Crystal & System & Functional & Remark & Infrared intensity (per cell, field normal to the surface) [km/mol] \\
\hline
α-cristobalite SiO$_{2}$(101) with a surface NH$_{2}$ density of 4.9 nm⁻² & band of the rock of NH2 bonded to Si (mixed with the motion of the slab's own bonds; Si-N stretch of NH2 bonded to Si; 9 modes per cell), 1.6 nm² cell & DFT (PBEsol) & not checked against measurements; one of several forms of this termination & 360 \\
clean Si(111)-2×2 with adatoms & band of the wag of PH2 bonded to Si (one mode per cell) at the reacting site after the step PH3(g) → PH2* + H* (at an adatom and the nearest rest atom (bare Si and bare Si)), 1.5 nm² cell & r²SCAN+rVV10 & not checked against measurements; this method's intensities are noisy on Si and Ge, and weak ones by twofold or more; the product may have lower forms & 0.8 \\
β-Si$_{3}$N$_{4}$(0001) covered with NH$_{2}$ (6.0 nm⁻²) and NH (6.0 nm⁻²) & band of the scissor of NH2 bonded to Mo (one mode per cell) at the reacting site after the step N-MoCl4* + NH3 → N-MoCl3(NH2)* + HCl (earlier: MoCl5 binds at N-H and loses Cl as HCl; one surface proton had also moved), 1.5 nm² cell & DFT (PBEsol) & not checked against measurements; the product may have lower forms & 23 \\